First-principles data

HSE gives Ir substituting for Nb in La3NbO7 [Cmcm] (1 in 4) a computed widest gap near the Fermi level of 1.606 eV, a computed gap between filled and empty levels of 1.297 eV, a net spin moment of the cell of 2 μB and a largest spin moment on one atom of 1.074 μB. As measured, undoped La3NbO7 (phase not stated) has a band gap of 3.9 eV (powder).
MACE-MPA-0 (machine-learned potential) predicts that MoPd3Rh5 [Imm2] has an energy of formation of -0.05 eV/atom.
r2SCAN+D3(BJ)-ATM predicts that a neutral Hg-on-Na antisite in Na2HgBr4 [Cmmm] (28-atom cell, from the pure elements) has a defect formation energy of 3.78 eV.
AM05 predicts that a (0001)-oriented surface of Fe [R-3m, no. 166] (film thickness 13.5 Å) has a density of states within about 0.2 eV of the Fermi level of 1.370 states/eV per atom.
r²SCAN predicts that BaIrIn4 [Pmma, no. 51] has a density of states within about 0.4 eV of the Fermi level of 0.326 states/eV per atom.
EV93 gives a (010)-oriented surface of brannerite-type UTi2O6 (film thickness 7.5 Å) an electron affinity of 3.15 eV.
r²SCAN gives TaTi2O6 [P-31m, no. 162] a lattice constant a of 4.981 Å, a lattice constant c of 4.457 Å, a density of 6.462 g/cm³, a mean distance to the nearest neighbour of 1.991 Å and a shortest distance between two atoms of 1.990 Å.
MACE-MPA-0 (machine-learned potential) predicts that WCo4Rh4 [Cm, no. 8] has a bulk modulus of 238 GPa.
GGA-PBEsol gives a neutral La vacancy (next to 2 O) in La4In2O [I4/mmm] (35-atom cell) a density of states within about 0.4 eV of the Fermi level of 0.969 states/eV per atom.
BEEF-vdW gives a (110)-oriented surface of Sc4PtIn3 [P4/mmm, no. 123] (film thickness 11.4 Å) a work function of 3.90 eV.
r²SCAN gives Y6RuI10 [P-1, no. 2] a computed widest gap near the Fermi level of 1.449 eV and a computed gap between filled and empty levels of 0.310 eV.
HISS predicts that a (11-20)-oriented surface of GaAl3P3As [P3m1, no. 156] (film thickness 7.8 Å) has a computed band gap of 2.84 eV.
GGA-PBEsol gives RbNaCdTeSe [Ama2] a mean distance from Se to its 4 nearest neighbours of 2.783 Å.
r²SCAN predicts that a Mo substitutional on Cr in Rb3CrO8 [I-42m, no. 121] (substituted fraction x = 1/4) has a net spin moment of the cell of 4 μB and a largest spin moment on one atom of 1.129 μB.
HSE predicts that a (100)-oriented surface of Ga2Al3P5 [C2, no. 5] (film thickness 4.3 Å) has a computed smallest direct gap of 1.742 eV.
r²SCAN predicts that Hf3Zr2CN4 [I4mm] has a volume of 12.0 Å³/atom.
r²SCAN predicts that a (11-20)-oriented surface of InGa4AsSb4 [R3m, no. 160] (film thickness 4.3 Å) has an ionization energy of 5.14 eV.
r2SCAN+SOC gives the (110) surface of TaNbGe4 [C2/m] (9.4 Å film) (remark: doubtful: it includes the strain energy of another functional's geometry) a surface energy of 1.68 J/m2.
r²SCAN predicts that a neutral interstitial C atom in MgLaSn [P63/mmc, no. 194] (36-site supercell, all Δμ = 0 relative to the elemental phases) has a defect formation energy of 1.56 eV.
PBEsol+U predicts that the (11-20) surface of UBi2O6 [P-3m1] (5.8 Å film) has an ionization energy of 6.15 eV.
MACE-MPA-0 (machine-learned potential) gives PuRh3 [Pm-3m, no. 221] an energy of formation of -0.47 eV/atom. When it is measured, the formation enthalpy is -198 kJ/mol, or -0.513 eV/atom (298 K, Knudsen effusion mass spectrometry).
BLYP predicts that a (10-10)-oriented surface of SrIrRh2Ga4 [R-3m, no. 166] (film thickness 4.8 Å) has a density of states within about 0.2 eV of the Fermi level of 0.595 states/eV per atom.
HSEsol gives Ti2Ru3Sb2 [R3m, no. 160] a computed smallest direct gap of 1.410 eV.
r2SCAN+SOC gives Ga substituting for Al in BaZn2AlSn [I4mm] (1 in 5) (remark: doubtful: it includes the strain energy of another functional's geometry) a substitution energy of -0.30 eV.